Simulation summary

P2 S6 Zr1 (space group P42/m, no. 84) by PBEsol (remark: doubtful: it includes the strain energy of another functional's geometry) → ΔHf -0.8 eV per atom
ZnHgS2 (space group Cm) by HSE06@PBE → computed band gap 1.6 eV